Simulation summary

sphalerite-type CdTe, H interstitial (H_i), charge +1, atom: Te with 1 H at 1.67 Å and 3 Cd at 2.93 to 2.94 Å, 1.7 Å from the defect
functional: HSE06 ΔSCF on r2SCAN geometries
remark: such values missed their lab check, which had only other elements
Te 3d binding energy shift with respect to the pristine bulk: 1.34 eV